{"formula": "BaMg2NiGa", "sg": "P4/mmm", "xc": "DFT (r2SCAN)", "m(Ba) [μ_B]": 0.16, "m(Ni) [μ_B]": 0.22}
{"formula": "ScFeNiP₂", "sg": "I4̄m2, tetragonal", "xc": "DFT (r2SCAN)", "m(Fe) [μ_B]": 1.45, "m(Ni) [μ_B]": 0.23}
{"formula": "CaTa2F11", "sg": "Ibam", "xc": "DFT (r2SCAN)", "m(Ta) [μ_B]": 0.20}
{"formula": "Ce₄Pa₃UN₈", "sg": "R3̄m, rhombohedral", "xc": "DFT (r2SCAN)", "m(Pa) [μ_B]": 0.06, "m(U) [μ_B]": -0.96}
{"formula": "PbPuF6", "sg": "R-3m", "xc": "r²SCAN+U", "m(Pu) [μ_B]": 3.52}
{"formula": "RhPd₁₄In", "sg": "Amm2, orthorhombic", "xc": "DFT (r2SCAN)", "m(Rh) [μ_B]": 1.04}
{"formula": "C₃₂H₂₈Cl₄CuN₆O₂", "sg": "P1̄, triclinic", "xc": "r²SCAN+rVV10", "m(Cu) [μ_B]": 0.60}
{"formula": "CsNpSn₂Br₈", "sg": "P1̄, triclinic", "xc": "r²SCAN+rVV10", "m(Np) [μ_B]": 3.74}
{"formula": "CoPd₇", "sg": "Fm3̄m, cubic", "xc": "DFT (r2SCAN)", "m(Co) [μ_B]": 2.38}
{"formula": "TiV3O8", "sg": "P1", "xc": "r²SCAN+U", "m(Ti) [μ_B]": 0.04}
{"formula": "NaTl3U2S6", "sg": "C2/m", "xc": "r²SCAN+rVV10", "m(U) [μ_B]": 1.85}
{"formula": "B2 iron rhodium", "observed": "ordered moment 3.3 μB (CsCl type, for Fe, antiferromagnetic state, low temperature, near-equiatomic), ordered moment 0.9 μB (CsCl type, for Rh, ferromagnetic phase, neutron diffraction)", "xc": "DFT (r2SCAN)", "m(Fe) [μ_B]": 3.43, "m(Rh) [μ_B]": 1.10}